Computed values

r2SCAN+SOC run on Sc6SiS5 (C2/m) finished: density of states within about 0.4 eV of the Fermi level = 0.425 states/eV per atom
SevenNet-l3i5 (machine-learned potential) run on AuSb (Pnma, orthorhombic), (001) surface plane, slab thickness = 11.2 Å finished: surface energy = 0.2 J/m2
r2SCAN meta-GGA run on ThCuAsO (P4/nmm, tetragonal), (100) surface plane, slab thickness = 7.9 Å finished: electron affinity = 3.0 eV
PET-OMat-S (machine-learned potential) run on Au3In3Sn (R-3), (11-20) surface, 8.2 Å film finished: surface energy = 0.4 J/m2
HSE06+D3(BJ) run on 2H-NbS2 (P63/mmc) finished: density of states within about 0.4 eV of the Fermi level = 0.595 states/eV per atom
EV93 run on PtAu8 (I4/mmm, tetragonal), (001) surface plane, slab thickness = 6.1 Å (remark: doubtful) finished: density of states within about 0.2 eV of the Fermi level = 0.308 states/eV per atom
HSE12 run on Hf2FeCu (P4/mmm, tetragonal), (110) surface plane, slab thickness = 8.8 Å (remark: doubtful: it includes the strain energy of another functional's geometry) finished: surface energy = 1.8 J/m2
HSE12s run on Sr2Au3Ga6 (P31m, trigonal) finished: density of states within about 0.4 eV of the Fermi level = 0.360 states/eV per atom
TPSSh run on Sc3InAl2N6 (P-3m1), neutral Al-on-Sc antisite (site 2 of 2), 48-atom cell finished: computed widest gap near the Fermi level = 2.065 eV, computed gap between filled and empty levels = 2.065 eV
DFT (PBEsol) run on Hf4NbC2N3 (Cm), (010) surface, 6.8 Å film finished: surface energy = 1.7 J/m2
SCAN+rVV10 run on Sn2Ge3SeTe4 (R3m, rhombohedral) finished: hole mass (harmonic mean over directions) = 0.360 m_e
HISS run on Ca2OCl2 (P-3m1, trigonal) finished: hole mass (harmonic mean over directions) = 1.323 m_e